| Compound | Case | Functional | Result |
|---|---|---|---|
| (110) chalcopyrite-type LiPN₂ surface | 6.4 Å thick | HSE06@PBE | calculated smallest direct gap 4.700 eV |
| α-La₃Al₁₁ | zinc atom occupying an aluminum lattice site (10-fold site), with 9.09% zinc | r2SCAN meta-GGA | density of states within about 0.4 eV of the Fermi level 0.299 states/eV per atom |